Calculated properties

DD-PBE0 on HSE06 geometries run on wurtzite gallium nitride, vacancy–Al complex (V_Ga–Al_Ga), charge -1, spin 1, about C1 symmetry, nucleus: Ga with 4 N at 1.92 to 1.96 Å, 1.92 Å from the atom with the most spin, the 2nd highest in isotropic coupling's size of 3 such finished: ⁶⁹Ga nuclear quadrupole coupling eQV_zz/h = 11.3 MHz, Voronoi spin population of the atom = -0.004 electrons